formula	space group	theory	remark	highest Γ-point phonon frequency [cm⁻¹]
Y$_{2}$Sc$_{5}$N$_{7}$	C2/m, monoclinic	PET-MAD-S 1.6 (machine-learned potential)	without LO-TO splitting	609
Mg$_{2}$PtPd$_{3}$	Cmmm, orthorhombic	PET-OMAD-S (machine-learned potential)	without LO-TO splitting	294
PdAgS$_{4}$	P2/c, monoclinic	MACE-MPA-0 (machine-learned potential)	doubtful: it relaxed to a cell whose proportions differ from the given one's by over 8%; without LO-TO splitting	427
Ba$_{2}$RhNi$_{2}$	R$\bar{3}$m, rhombohedral	r2SCAN meta-GGA	without LO-TO splitting	223